Calculations on KLiWO$_4$·H$_2$O (Pbca, no. 61) with DFT-r2SCAN yield a K 3p electron count per atom (filled states) of 6.0, a centroid of the occupied K 3p PDOS (E$_{VBM}$ = 0) of -10.69 eV, a W 5d electron count per atom (filled states) of 3.2, a centroid of the occupied W 5d PDOS (E$_{VBM}$ = 0) of -2.98 eV, an O 2p electron count per atom (filled states) of 4.9 and a centroid of the occupied O 2p PDOS (E$_{VBM}$ = 0) of -1.66 eV.
With r2SCAN+rVV10, we obtain for Cs5CuO2Se (P4/mmm) a Se 4p electron count per atom (filled states) of 5.4 and a centroid of the occupied Se 4p PDOS (E$_{VBM}$ = 0) of -1.54 eV.
With DFT-r2SCAN, we obtain for LaMg$_3$Zn$_3$ (P6$_3$/m, no. 176) a La 5d electron count per atom (filled states) of 3.4, a DOS-weighted average of E − E$_F$ over occupied La 5d states of -2.13 eV, a La 4f electron count per atom (filled states) of 0.2, a DOS-weighted average of E − E$_F$ over occupied La 4f states of -1.29 eV, a Zn 3d electron count per atom (filled states) of 10 and a DOS-weighted average of E − E$_F$ over occupied Zn 3d states of -7.54 eV.
With DFT-r2SCAN, we obtain for PdRhSn$_4$ (P4/mmm, no. 123) a Rh 4d electron count per atom (filled states) of 8.5, a DOS-weighted average of E − E$_F$ over occupied Rh 4d states of -2.74 eV, a Pd 4d electron count per atom (filled states) of 9.3, a DOS-weighted average of E − E$_F$ over occupied Pd 4d states of -3.88 eV, a Sn 5s electron count per atom (filled states) of 1.4 and a DOS-weighted average of E − E$_F$ over occupied Sn 5s states of -7.64 eV.
With DFT-r2SCAN, we obtain for AsCaO$_6$Pd (P312, no. 149) an O 2p electron count per atom (filled states) of 4.9 and a DOS-weighted average of E − E$_F$ over occupied O 2p states of -2.80 eV.
Calculations on C$_9$H$_{16}$N$_2$O$_3$ (P$\bar{1}$, no. 2) with r2SCAN+rVV10 yield a C 2p electron count per atom (filled states) of 2.7, a centroid of the occupied C 2p PDOS (E$_{VBM}$ = 0) of -4.73 eV, a H 1s electron count per atom (filled states) of 0.7, a centroid of the occupied H 1s PDOS (E$_{VBM}$ = 0) of -4.63 eV, an O 2p electron count per atom (filled states) of 4.7 and a centroid of the occupied O 2p PDOS (E$_{VBM}$ = 0) of -3.13 eV.
Calculations on Ge$_4$Ni$_3$PtSr$_2$ (P$\bar{4}$m2, no. 115) with DFT-r2SCAN yield a Ge 4p electron count per atom (filled states) of 3.2 and a DOS-weighted average of E − E$_F$ over occupied Ge 4p states of -3.18 eV.
With DFT-r2SCAN, we obtain for PdPt$_2$Sc$_2$Zn (Ibam, no. 72) a Zn 3d electron count per atom (filled states) of 10 and a DOS-weighted average of E − E$_F$ over occupied Zn 3d states of -7.59 eV.
With DFT-r2SCAN, we obtain for La$_2$O$_6$Te (P2$_1$2$_1$2$_1$, no. 19) a La 5d electron count per atom (filled states) of 1.1, a centroid of the occupied La 5d PDOS (E$_{VBM}$ = 0) of -2.19 eV, a La 4f electron count per atom (filled states) of 0.2, a centroid of the occupied La 4f PDOS (E$_{VBM}$ = 0) of -1.28 eV, a Te 5s electron count per atom (filled states) of 0.7 and a centroid of the occupied Te 5s PDOS (E$_{VBM}$ = 0) of -8.46 eV.
With r2SCAN+rVV10, we obtain for BeTeZr (Cmmm, no. 65) a Zr 4d electron count per atom (filled states) of 3.0, a DOS-weighted average of E − E$_F$ over occupied Zr 4d states of -2.25 eV, a Te 5s electron count per atom (filled states) of 1.7, a DOS-weighted average of E − E$_F$ over occupied Te 5s states of -11.74 eV, a Te 5p electron count per atom (filled states) of 4.2 and a DOS-weighted average of E − E$_F$ over occupied Te 5p states of -3.48 eV.
Calculations on B$_2$Ir$_5$La$_2$ (R$\bar{3}$m, no. 166) with DFT-r2SCAN yield a B 2p electron count per atom (filled states) of 2.5 and a DOS-weighted average of E − E$_F$ over occupied B 2p states of -4.87 eV.
With DFT-r2SCAN, we obtain for GaIn$_5$Sc$_6$ (Cmmm, no. 65) a Sc 3d electron count per atom (filled states) of 1.9, a DOS-weighted average of E − E$_F$ over occupied Sc 3d states of -1.48 eV, an In 5s electron count per atom (filled states) of 1.1, a DOS-weighted average of E − E$_F$ over occupied In 5s states of -5.97 eV, an In 5p electron count per atom (filled states) of 2.4 and a DOS-weighted average of E − E$_F$ over occupied In 5p states of -2.59 eV.
Calculations on Co$_2$ScTiZr$_2$ (Ibam, no. 72) with DFT-r2SCAN yield a Co 3d electron count per atom (filled states) of 7.9 and a DOS-weighted average of E − E$_F$ over occupied Co 3d states of -1.80 eV.
Calculations on Ca$_3$N$_6$Nd$_2$U (C2/m, no. 12) with DFT-r2SCAN yield a Nd 5d electron count per atom (filled states) of 1.6, a centroid of the occupied Nd 5d PDOS (E$_{VBM}$ = 0) of -1.70 eV, a U 6d electron count per atom (filled states) of 2.0, a centroid of the occupied U 6d PDOS (E$_{VBM}$ = 0) of -2.24 eV, a U 5f electron count per atom (filled states) of 2.6 and a centroid of the occupied U 5f PDOS (E$_{VBM}$ = 0) of -0.99 eV.
Calculations on HfZr4Co5 (P4/mmm) with DFT-r2SCAN yield a Hf 5d electron count per atom (filled states) of 3.2, a DOS-weighted average of E − E$_F$ over occupied Hf 5d states of -2.57 eV, a Zr 4d electron count per atom (filled states) of 3.2, a DOS-weighted average of E − E$_F$ over occupied Zr 4d states of -2.42 eV, a Co 3d electron count per atom (filled states) of 7.7 and a DOS-weighted average of E − E$_F$ over occupied Co 3d states of -2.46 eV.
With DFT-r2SCAN, we obtain for Sc3ZnAl3Ge2 (P-62m) a Ge 4s electron count per atom (filled states) of 1.3, a DOS-weighted average of E − E$_F$ over occupied Ge 4s states of -9.32 eV, a Ge 4p electron count per atom (filled states) of 3.2 and a DOS-weighted average of E − E$_F$ over occupied Ge 4p states of -3.34 eV.
Calculations on Cl$_7$NiRb$_2$ (C2/c, no. 15) with r2SCAN+U+rVV10 yield a Rb 4p electron count per atom (filled states) of 6.0, a centroid of the occupied Rb 4p PDOS (E$_{VBM}$ = 0) of -8.87 eV, a Ni 3d electron count per atom (filled states) of 8.2, a centroid of the occupied Ni 3d PDOS (E$_{VBM}$ = 0) of -3.24 eV, a Cl 3p electron count per atom (filled states) of 5.4 and a centroid of the occupied Cl 3p PDOS (E$_{VBM}$ = 0) of -1.71 eV.
Calculations on F$_6$K$_4$Mn (R$\bar{3}$c, no. 167) with r2SCAN+U yield a K 3p electron count per atom (filled states) of 6.0, a centroid of the occupied K 3p PDOS (E$_{VBM}$ = 0) of -12.53 eV, a Mn 3d electron count per atom (filled states) of 5.2, a centroid of the occupied Mn 3d PDOS (E$_{VBM}$ = 0) of -1.84 eV, a F 2p electron count per atom (filled states) of 5.8 and a centroid of the occupied F 2p PDOS (E$_{VBM}$ = 0) of -3.63 eV.
Calculations on inverse perovskite NNd$_3$Pb with r2SCAN+rVV10 yield a N 2p electron count per atom (filled states) of 4.0 and a DOS-weighted average of E − E$_F$ over occupied N 2p states of -3.49 eV.
Calculations on In$_4$MgNi$_2$Y (Amm2, no. 38) with DFT-r2SCAN yield an In 5p electron count per atom (filled states) of 2.4 and a DOS-weighted average of E − E$_F$ over occupied In 5p states of -3.11 eV.
Calculations on RhPt6Zn (P4/mmm) with DFT-r2SCAN yield a Rh 4d electron count per atom (filled states) of 8.2, a DOS-weighted average of E − E$_F$ over occupied Rh 4d states of -2.72 eV, a Pt 5d electron count per atom (filled states) of 9.0, a DOS-weighted average of E − E$_F$ over occupied Pt 5d states of -3.50 eV, a Zn 3d electron count per atom (filled states) of 10 and a DOS-weighted average of E − E$_F$ over occupied Zn 3d states of -7.28 eV.
With DFT-r2SCAN, we obtain for Ca6Al2NF (Fm-3m) an Al 3p electron count per atom (filled states) of 3.5, a DOS-weighted average of E − E$_F$ over occupied Al 3p states of -0.87 eV, a N 2p electron count per atom (filled states) of 4.9, a DOS-weighted average of E − E$_F$ over occupied N 2p states of -2.67 eV, a F 2p electron count per atom (filled states) of 5.8 and a DOS-weighted average of E − E$_F$ over occupied F 2p states of -8.11 eV.
With r2SCAN+rVV10, we obtain for Rb4PdSbCl12 (P4/mmm) a Rb 4p electron count per atom (filled states) of 6.0, a DOS-weighted average of E − E$_F$ over occupied Rb 4p states of -10.15 eV, a Pd 4d electron count per atom (filled states) of 8.3, a DOS-weighted average of E − E$_F$ over occupied Pd 4d states of -4.72 eV, a Sb 5s electron count per atom (filled states) of 1.6 and a DOS-weighted average of E − E$_F$ over occupied Sb 5s states of -9.70 eV.
With DFT-r2SCAN, we obtain for Al$_4$NiSi$_2$Th (P4/mmm, no. 123) an Al 3p electron count per atom (filled states) of 2.1, a DOS-weighted average of E − E$_F$ over occupied Al 3p states of -4.43 eV, a Si 3p electron count per atom (filled states) of 2.9 and a DOS-weighted average of E − E$_F$ over occupied Si 3p states of -3.97 eV.
With DFT-r2SCAN, we obtain for Co$_3$Hf$_2$Mg (P4/mmm, no. 123) a Hf 5d electron count per atom (filled states) of 3.3, a DOS-weighted average of E − E$_F$ over occupied Hf 5d states of -2.53 eV, a Co 3d electron count per atom (filled states) of 7.9 and a DOS-weighted average of E − E$_F$ over occupied Co 3d states of -2.18 eV.
Calculations on HfNb$_2$Si (Cmcm, no. 63) with DFT-r2SCAN yield a Hf 5d electron count per atom (filled states) of 3.0, a DOS-weighted average of E − E$_F$ over occupied Hf 5d states of -1.61 eV, a Nb 4d electron count per atom (filled states) of 4.3, a DOS-weighted average of E − E$_F$ over occupied Nb 4d states of -1.78 eV, a Si 3p electron count per atom (filled states) of 2.9 and a DOS-weighted average of E − E$_F$ over occupied Si 3p states of -3.09 eV.
With DFT-r2SCAN, we obtain for Sr3Rh4Cu2 (C2/m) a Rh 4d electron count per atom (filled states) of 8.6, a DOS-weighted average of E − E$_F$ over occupied Rh 4d states of -2.25 eV, a Cu 3d electron count per atom (filled states) of 9.8 and a DOS-weighted average of E − E$_F$ over occupied Cu 3d states of -2.61 eV.
Calculations on BaNb$_2$O$_6$ (P4/m, no. 83) with DFT-r2SCAN yield a Ba 5p electron count per atom (filled states) of 5.9, a centroid of the occupied Ba 5p PDOS (E$_{VBM}$ = 0) of -10.83 eV, a Nb 4d electron count per atom (filled states) of 2.5, a centroid of the occupied Nb 4d PDOS (E$_{VBM}$ = 0) of -3.77 eV, an O 2p electron count per atom (filled states) of 4.9 and a centroid of the occupied O 2p PDOS (E$_{VBM}$ = 0) of -2.33 eV.
Calculations on C$_8$H$_6$Br$_2$N$_2$S (Pca2$_1$, no. 29) with r2SCAN+rVV10 yield a S 3p electron count per atom (filled states) of 3.5, a centroid of the occupied S 3p PDOS (E$_{VBM}$ = 0) of -3.63 eV, a Br 4p electron count per atom (filled states) of 5.1 and a centroid of the occupied Br 4p PDOS (E$_{VBM}$ = 0) of -2.00 eV.
Calculations on Al$_2$TiZr (P4/mmm, no. 123) with DFT-r2SCAN yield a Zr 4d electron count per atom (filled states) of 3.2, a DOS-weighted average of E − E$_F$ over occupied Zr 4d states of -1.82 eV, a Ti 3d electron count per atom (filled states) of 3.0, a DOS-weighted average of E − E$_F$ over occupied Ti 3d states of -1.36 eV, an Al 3p electron count per atom (filled states) of 2.3 and a DOS-weighted average of E − E$_F$ over occupied Al 3p states of -2.81 eV.
With r2SCAN+rVV10, we obtain for CsRb3Ag2As2 (Pm) a Cs 5p electron count per atom (filled states) of 6.0, a centroid of the occupied Cs 5p PDOS (E$_{VBM}$ = 0) of -9.44 eV, a Rb 4p electron count per atom (filled states) of 6.0, a centroid of the occupied Rb 4p PDOS (E$_{VBM}$ = 0) of -12.13 eV, an Ag 4d electron count per atom (filled states) of 9.8 and a centroid of the occupied Ag 4d PDOS (E$_{VBM}$ = 0) of -3.99 eV.
With DFT-r2SCAN, we obtain for Li3GaAl2O6 (C2/m) a Ga 4s electron count per atom (filled states) of 0.5, a centroid of the occupied Ga 4s PDOS (E$_{VBM}$ = 0) of -5.54 eV, a Ga 4p electron count per atom (filled states) of 0.8, a centroid of the occupied Ga 4p PDOS (E$_{VBM}$ = 0) of -3.53 eV, an Al 3p electron count per atom (filled states) of 0.7 and a centroid of the occupied Al 3p PDOS (E$_{VBM}$ = 0) of -3.43 eV.